DFT results

Q: What does DFT (r2SCAN) give for AlGaMn(001) (P4/nmm) (remark: on (001), C next to Al, H to Al and Ga)?
A: The E_a(CH4(g) dissociative adsorption, r2SCAN) is 1.123 eV and the DFT-r2SCAN transition-state energy for bond cleavage in CH4 is 1.12 eV.

Task: estimate the DFT (r2SCAN) result for Sb3AsTe6(11-20) (R3m) (remark: on (11−20), C next to Sb, H to Te).
Answer: E_a(CH4(g) dissociative adsorption, r2SCAN) 2.382 eV, dissociation barrier of adsorbed CH4 (r2SCAN) 2.47 eV, DFT-r2SCAN transition-state energy for bond cleavage in CH4 2.38 eV and r2SCAN dissociative adsorption energy of CH4 (adjacent fragments) 1.21 eV

Task: estimate the DFT (r2SCAN) result for GaCuTeS(102) (I212121) (remark: on (102), C next to Ga, H to Ga and S).
Answer: E_a(CH4(g) dissociative adsorption, r2SCAN) 1.682 eV, dissociation barrier of adsorbed CH4 (r2SCAN) 1.77 eV and DFT-r2SCAN transition-state energy for bond cleavage in CH4 1.68 eV

Q: What does DFT (r2SCAN) give for ZnNiY(210) (Pnma) (remark: on (210), C next to Y, H to Ni and Y)?
A: The E_a(CH4(g) dissociative adsorption, r2SCAN) is 0.749 eV, the dissociation barrier of adsorbed CH4 (r2SCAN) is 0.99 eV and the DFT-r2SCAN transition-state energy for bond cleavage in CH4 is 0.75 eV.

Task: estimate the DFT (r2SCAN) result for the (211) surface of SrCd4Sn2 (P42/mnm) (remark: on (211), C next to Sr, H to Sn and Sr).
Answer: E_a(CH4(g) dissociative adsorption, r2SCAN) 1.953 eV, dissociation barrier of adsorbed CH4 (r2SCAN) 2.12 eV and DFT-r2SCAN transition-state energy for bond cleavage in CH4 1.95 eV

Q: What does DFT (r2SCAN) give for InCu3La3(010) (Cmcm) (remark: on the Cu side of (010), C next to La, H to Cu and La)?
A: The E_a(CH4(g) dissociative adsorption, r2SCAN) is 0.544 eV, the dissociation barrier of adsorbed CH4 (r2SCAN) is 0.75 eV, the DFT-r2SCAN transition-state energy for bond cleavage in CH4 is 0.54 eV and the r2SCAN dissociative adsorption energy of CH4 (adjacent fragments) is -0.58 eV.

Task: estimate the DFT (r2SCAN) result for Al2Mn3Ge(131) (Cmmm) (remark: on (131), next to Mn).
Answer: E_a(CH4(g) dissociative adsorption, r2SCAN) 1.175 eV and DFT-r2SCAN transition-state energy for bond cleavage in CH4 1.18 eV

Task: estimate the DFT (r2SCAN) result for AgY2(001) (I4/mmm) (remark: on (001), next to Y).
Answer: E_a(CH4(g) dissociative adsorption, r2SCAN) 0.842 eV, r2SCAN dissociative adsorption energy of CH4 (adjacent fragments) -1.09 eV and DFT-r2SCAN transition-state energy for bond cleavage in CH4 0.84 eV

Task: estimate the DFT (r2SCAN) result for the (110) surface of RuSi2 (Cmce) (remark: on (110), C next to Si, H to Ru and Si).
Answer: E_a(CH4(g) dissociative adsorption, r2SCAN) 1.239 eV and DFT-r2SCAN transition-state energy for bond cleavage in CH4 1.24 eV

Q: What does DFT (r2SCAN) give for AlZn2Ag(101) (Pmm2) (remark: on the ZnAl side of (101), C next to Al, H to Al and Zn)?
A: The E_a(CH4(g) dissociative adsorption, r2SCAN) is 1.818 eV, the dissociation barrier of adsorbed CH4 (r2SCAN) is 1.92 eV, the DFT-r2SCAN transition-state energy for bond cleavage in CH4 is 1.82 eV and the r2SCAN dissociative adsorption energy of CH4 (adjacent fragments) is 0.86 eV.

Q: What does DFT (r2SCAN) give for InSe2(001) (C2/m) (remark: on (001), C next to In, H to In and Se)?
A: The E_a(CH4(g) dissociative adsorption, r2SCAN) is 2.631 eV and the DFT-r2SCAN transition-state energy for bond cleavage in CH4 is 2.63 eV.

Q: What does DFT (r2SCAN) give for the (010) surface of Ba3Zn4 (Cmcm) (remark: on (010), C next to Ba, H to Ba and Zn)?
A: The E_a(CH4(g) dissociative adsorption, r2SCAN) is 1.129 eV, the r2SCAN dissociative adsorption energy of CH4 (adjacent fragments) is 0.16 eV and the DFT-r2SCAN transition-state energy for bond cleavage in CH4 is 1.13 eV.

Task: estimate the DFT (r2SCAN) result for the (11-20) surface of Sc2Pd3Sn (P-3m1) (remark: on (11−20), C next to Sc, H to Pd and Sc).
Answer: E_a(CH4(g) dissociative adsorption, r2SCAN) 0.628 eV, dissociation barrier of adsorbed CH4 (r2SCAN) 0.82 eV and DFT-r2SCAN transition-state energy for bond cleavage in CH4 0.63 eV

Task: estimate the DFT (r2SCAN) result for Ti3FeNaO8(010) (Cm) (remark: on (010), C next to Fe, H to Fe and O).
Answer: E_a(CH4(g) dissociative adsorption, r2SCAN) 1.25 eV, dissociation barrier of adsorbed CH4 (r2SCAN) 1.43 eV and DFT-r2SCAN transition-state energy for bond cleavage in CH4 1.25 eV

Q: What does DFT (r2SCAN) give for Al2Cu4Sr(100) (I4/mcm) (remark: on (100), C next to Sr, H to Cu and Sr)?
A: The E_a(CH4(g) dissociative adsorption, r2SCAN) is 1.363 eV, the dissociation barrier of adsorbed CH4 (r2SCAN) is 1.54 eV and the DFT-r2SCAN transition-state energy for bond cleavage in CH4 is 1.36 eV.

Task: estimate the DFT (r2SCAN) result for the (11-20) surface of LiLaTl (P-62m) (remark: on the LiLa2 side of (11−20), C next to La, H to La and Tl).
Answer: E_a(CH4(g) dissociative adsorption, r2SCAN) 0.784 eV, dissociation barrier of adsorbed CH4 (r2SCAN) 0.95 eV, DFT-r2SCAN transition-state energy for bond cleavage in CH4 0.78 eV and r2SCAN dissociative adsorption energy of CH4 (adjacent fragments) -0.03 eV

Task: estimate the DFT (r2SCAN) result for AuLa3Cl3(100) (I4132) (remark: on (100), C next to La, H to Au and La).
Answer: E_a(CH4(g) dissociative adsorption, r2SCAN) 0.735 eV, dissociation barrier of adsorbed CH4 (r2SCAN) 0.96 eV, DFT-r2SCAN transition-state energy for bond cleavage in CH4 0.73 eV and r2SCAN dissociative adsorption energy of CH4 (adjacent fragments) -0.74 eV

Q: What does DFT (r2SCAN) give for Ga2CuAsS2(116) (I-4m2) (remark: on (116), C next to Ga, H to S)?
A: The E_a(CH4(g) dissociative adsorption, r2SCAN) is 1.518 eV, the dissociation barrier of adsorbed CH4 (r2SCAN) is 1.63 eV, the DFT-r2SCAN transition-state energy for bond cleavage in CH4 is 1.52 eV and the r2SCAN dissociative adsorption energy of CH4 (adjacent fragments) is 0.26 eV.

Task: estimate the DFT (r2SCAN) result for Zn5Fe2(001) (C2/m) (remark: on (001), next to Zn).
Answer: E_a(CH4(g) dissociative adsorption, r2SCAN) 1.61 eV, DFT-r2SCAN transition-state energy for bond cleavage in CH4 1.61 eV and r2SCAN dissociative adsorption energy of CH4 (adjacent fragments) 0.58 eV